Simulation summary

| compound | case | theory | result |
|---|---|---|---|
| free pair of neutral bromine and lanthanum atoms | lowest-energy spin-unrestricted solution found | scalar-relativistic r2SCAN | expectation value of the S² operator with the atoms 0.3 Å apart 0.00; expectation value of the S² operator with the atoms 0.35 Å apart 2.00; expectation value of the S² operator with the atoms 0.4 Å apart 2.01; expectation value of the S² operator with the atoms 0.45 Å apart 2.00; expectation value of the S² operator with the atoms 0.5 Å apart 0.00; expectation value of the S² operator with the atoms 0.6 Å apart 12.02 |
| free pair of neutral niobium and tellurium atoms | lowest-energy spin-unrestricted solution found | scalar-relativistic r2SCAN | expectation value of the S² operator with the atoms 1.4 Å apart 3.77; expectation value of the S² operator with the atoms 1.5 Å apart 3.78; expectation value of the S² operator with the atoms 1.6 Å apart 3.77; expectation value of the S² operator with the atoms 1.8 Å apart 3.78; expectation value of the S² operator with the atoms 2 Å apart 3.80; expectation value of the S² operator with the atoms 2.2 Å apart 3.84 |
| free pair of neutral iron and antimony atoms | lowest-energy spin-unrestricted solution found | scalar-relativistic r2SCAN | expectation value of the S² operator with the atoms 1.3 Å apart 3.81; expectation value of the S² operator with the atoms 1.4 Å apart 3.83; expectation value of the S² operator with the atoms 1.5 Å apart 0.91; expectation value of the S² operator with the atoms 1.6 Å apart 0.99; expectation value of the S² operator with the atoms 1.8 Å apart 4.14; expectation value of the S² operator with the atoms 2 Å apart 8.85 |
| free pair of neutral lithium and cobalt atoms | lowest-energy spin-unrestricted solution found | scalar-relativistic r2SCAN | expectation value of the S² operator with the atoms 1.3 Å apart 2.08; expectation value of the S² operator with the atoms 1.4 Å apart 2.07; expectation value of the S² operator with the atoms 1.5 Å apart 2.05; expectation value of the S² operator with the atoms 1.6 Å apart 2.04; expectation value of the S² operator with the atoms 1.8 Å apart 2.05; expectation value of the S² operator with the atoms 2 Å apart 2.06 |
| an isolated pair of neutral Be and Zr atoms | lowest electronic state found, spin-unrestricted | scalar-relativistic r2SCAN | expectation value of the S² operator with the atoms 1.4 Å apart 0.00; expectation value of the S² operator with the atoms 1.5 Å apart 0.00; expectation value of the S² operator with the atoms 1.6 Å apart 0.00; expectation value of the S² operator with the atoms 1.8 Å apart 6.27; expectation value of the S² operator with the atoms 2 Å apart 6.28; expectation value of the S² operator with the atoms 2.2 Å apart 6.24 |
| free pair of neutral copper and cesium atoms | lowest-energy spin-unrestricted solution found | scalar-relativistic r2SCAN | expectation value of the S² operator with the atoms 0.3 Å apart 0.00; expectation value of the S² operator with the atoms 0.35 Å apart 0.00; expectation value of the S² operator with the atoms 0.45 Å apart 6.01; expectation value of the S² operator with the atoms 0.5 Å apart 6.00; expectation value of the S² operator with the atoms 0.6 Å apart 1.01; expectation value of the S² operator with the atoms 0.7 Å apart 2.00 |
| free pair of neutral argon and cadmium atoms | lowest-energy spin-unrestricted solution found | scalar-relativistic r2SCAN | expectation value of the S² operator with the atoms 0.25 Å apart 0.00; expectation value of the S² operator with the atoms 0.3 Å apart 0.00; expectation value of the S² operator with the atoms 0.35 Å apart 2.01; expectation value of the S² operator with the atoms 0.4 Å apart 1.00; expectation value of the S² operator with the atoms 0.5 Å apart 2.01; expectation value of the S² operator with the atoms 0.6 Å apart 2.00 |
| an isolated pair of neutral In and Ta atoms | lowest electronic state found, spin-unrestricted | scalar-relativistic r2SCAN | expectation value of the S² operator with the atoms 2.6 Å apart 6.05 |
| free pair of neutral boron and strontium atoms | lowest-energy spin-unrestricted solution found | scalar-relativistic r2SCAN | expectation value of the S² operator with the atoms 0.125 Å apart 0.75; expectation value of the S² operator with the atoms 0.15 Å apart 0.75; expectation value of the S² operator with the atoms 0.2 Å apart 0.75; expectation value of the S² operator with the atoms 0.25 Å apart 0.75; expectation value of the S² operator with the atoms 0.3 Å apart 0.75; expectation value of the S² operator with the atoms 0.35 Å apart 0.75 |
| an isolated pair of neutral Cd and Bi atoms | lowest electronic state found, spin-unrestricted | scalar-relativistic r2SCAN | expectation value of the S² operator with the atoms 0.4 Å apart 0.85; expectation value of the S² operator with the atoms 0.45 Å apart 0.75; expectation value of the S² operator with the atoms 0.5 Å apart 0.75; expectation value of the S² operator with the atoms 0.6 Å apart 1.77; expectation value of the S² operator with the atoms 0.7 Å apart 0.76; expectation value of the S² operator with the atoms 0.8 Å apart 0.75 |
| free pair of neutral vanadium and tungsten atoms | lowest-energy spin-unrestricted solution found | scalar-relativistic r2SCAN | expectation value of the S² operator with the atoms 0.7 Å apart 0.75; expectation value of the S² operator with the atoms 0.8 Å apart 0.75; expectation value of the S² operator with the atoms 0.9 Å apart 0.75; expectation value of the S² operator with the atoms 1 Å apart 0.75; expectation value of the S² operator with the atoms 1.1 Å apart 0.75; expectation value of the S² operator with the atoms 1.2 Å apart 0.75 |
| an isolated pair of neutral Li and Al atoms | lowest electronic state found, spin-unrestricted | scalar-relativistic r2SCAN | expectation value of the S² operator with the atoms 0.25 Å apart 2.02; expectation value of the S² operator with the atoms 0.3 Å apart 2.05; expectation value of the S² operator with the atoms 0.35 Å apart 2.14; expectation value of the S² operator with the atoms 0.4 Å apart 2.10; expectation value of the S² operator with the atoms 0.45 Å apart 2.08; expectation value of the S² operator with the atoms 0.5 Å apart 2.08 |
| an isolated pair of neutral H and Ga atoms | lowest electronic state found, spin-unrestricted | scalar-relativistic r2SCAN | expectation value of the S² operator with the atoms 0.05 Å apart 2.01; expectation value of the S² operator with the atoms 0.07 Å apart 2.01; expectation value of the S² operator with the atoms 0.1 Å apart 2.00; expectation value of the S² operator with the atoms 0.125 Å apart 2.00; expectation value of the S² operator with the atoms 0.15 Å apart 2.00; expectation value of the S² operator with the atoms 0.2 Å apart 2.00 |
| an isolated pair of neutral Mn and Au atoms | lowest electronic state found, spin-unrestricted | scalar-relativistic r2SCAN | expectation value of the S² operator with the atoms 0.7 Å apart 2.05; expectation value of the S² operator with the atoms 0.8 Å apart 2.04; expectation value of the S² operator with the atoms 0.9 Å apart 2.04; expectation value of the S² operator with the atoms 1 Å apart 2.03; expectation value of the S² operator with the atoms 1.1 Å apart 2.03; expectation value of the S² operator with the atoms 1.2 Å apart 2.01 |
| free pair of neutral chlorine and molybdenum atoms | lowest-energy spin-unrestricted solution found | scalar-relativistic r2SCAN | expectation value of the S² operator with the atoms 0.25 Å apart 3.83; expectation value of the S² operator with the atoms 0.3 Å apart 3.76; expectation value of the S² operator with the atoms 0.35 Å apart 3.76; expectation value of the S² operator with the atoms 0.4 Å apart 3.75; expectation value of the S² operator with the atoms 0.45 Å apart 3.75; expectation value of the S² operator with the atoms 0.5 Å apart 3.75 |
| free pair of neutral magnesium and silver atoms | lowest-energy spin-unrestricted solution found | scalar-relativistic r2SCAN | expectation value of the S² operator with the atoms 1.8 Å apart 0.77; expectation value of the S² operator with the atoms 2 Å apart 0.77; expectation value of the S² operator with the atoms 2.2 Å apart 0.77; expectation value of the S² operator with the atoms 2.4 Å apart 0.77 |